Computed values

compound, symmetry, case, method, remark, result
(110)-oriented TiPd₄ surface, "I4/m, #87", 13.1-Å-thick slab, WC, doubtful: it includes the strain energy of another functional's geometry, surface energy 1.95 J/m2
VO2, Cmcm, "(010) surface, 10.4 Å film", HSE06 hybrid DFT, -, largest spin moment on one atom 1.436 μB